DFT results

r2SCAN meta-GGA gives Bi$_{2}$P$_{4}$O$_{13}$ [C2/c] a VB1–VB2 splitting of 0.00 eV.
r2SCAN meta-GGA predicts that WO3 [P-421m] has a VB1–VB2 splitting of 0.10 eV.